When the reaction CH3CHC(O)CHC* → CH3CC(O)CHC* + H* on Ru(0001) is calculated with rev-vdW-DF2 (remark: not checked against measurements), the surface reaction energy ΔE, each adsorbate in its own cell is 0.20 eV.